First-principles data

| Compound | Symmetry | Functional | Result |
|---|---|---|---|
| ordered Al0.75Ga0.25N | #121 | r2SCAN meta-GGA | modulus of rigidity (Hill average) 126.6 GPa; aggregate Young's modulus Y (VRH) 315.6 GPa; c11 302.5 GPa; c12 161.1 GPa; c13 160.2 GPa; c33 301.2 GPa |
| Ag7Cu | #65 | PET-OMat-S (machine-learned potential) | modulus of rigidity (Hill average) 17.93 GPa; aggregate Young's modulus Y (VRH) 50.44 GPa; Poisson's ratio (Voigt–Reuss–Hill average) 0.407; longitudinal sound velocity vl (polycrystalline) 3.389 km s⁻¹; vt (polycrystal) 1.344 km s⁻¹; elastic-constant Debye temperature TD 175.9 K |
| Cu3Au5In | Cm | PET-MAD-S 1.6 (machine-learned potential) | modulus of rigidity (Hill average) 22.60 GPa; aggregate Young's modulus Y (VRH) 63.62 GPa; ω_max(Γ) of the simulation cell 161.8 cm⁻¹; Poisson's ratio (Voigt–Reuss–Hill average) 0.408; longitudinal sound velocity vl (polycrystalline) 3.133 km s⁻¹; vt (polycrystal) 1.236 km s⁻¹ |
| FeBi2F8 | #12 | SevenNet-l3i5 (machine-learned potential) | modulus of rigidity (Hill average) 24.10 GPa; aggregate Young's modulus Y (VRH) 64.51 GPa; Poisson's ratio (Voigt–Reuss–Hill average) 0.338; longitudinal sound velocity vl (polycrystalline) 3.964 km s⁻¹; vt (polycrystal) 1.960 km s⁻¹; elastic-constant Debye temperature TD 265.3 K |
| MgSc4Al5 | #123 | PET-OMat-S (machine-learned potential) | modulus of rigidity (Hill average) 31.74 GPa; aggregate Young's modulus Y (VRH) 82.59 GPa; c11 101.8 GPa; c12 47.06 GPa; c13 65.52 GPa; c33 69.89 GPa |
| CsLi3Ta3NbS12 | #148 | MACE-MPA-0 (machine-learned potential) | modulus of rigidity (Hill average) 32.99 GPa; aggregate Young's modulus Y (VRH) 83.95 GPa; ω_max(Γ) of the simulation cell 395.3 cm⁻¹; Poisson's ratio (Voigt–Reuss–Hill average) 0.272; longitudinal sound velocity vl (polycrystalline) 4.716 km s⁻¹; vt (polycrystal) 2.638 km s⁻¹ |
| Mg2ZnHgSi4As8 | #6 | N12 | modulus of rigidity (Hill average) 26.44 GPa; aggregate Young's modulus Y (VRH) 69.05 GPa; ω_max(Γ) of the simulation cell 456.7 cm⁻¹; Poisson's ratio (Voigt–Reuss–Hill average) 0.306; longitudinal sound velocity vl (polycrystalline) 4.499 km s⁻¹; vt (polycrystal) 2.380 km s⁻¹ |
| Mg2AgGaSe2S2 | #42 | SevenNet-l3i5 (machine-learned potential) | modulus of rigidity (Hill average) 16.79 GPa; aggregate Young's modulus Y (VRH) 45.31 GPa; ω_max(Γ) of the simulation cell 332.4 cm⁻¹; Mg2AgGaS4–Mg2AgGaSe4 mixing energy (I-42m endmembers as reference) 4.287 meV atom⁻¹; Poisson's ratio (Voigt–Reuss–Hill average) 0.349; longitudinal sound velocity vl (polycrystalline) 4.359 km s⁻¹ |